First-principles data

[DFT (r2SCAN)] orthorhombic Lu3Pt3In2Sn intermetallic (Amm2, No. 38): mean separation ⟨d⟩ between indium and its 4 closest neighbors = 2.806 Å
[DFT (PBEsol)] AlInGa2O6 (Cm): mean separation ⟨d⟩ between indium and its 4 closest neighbors = 2.006 Å, mean separation ⟨d⟩ between aluminum and its 4 closest neighbors = 1.906 Å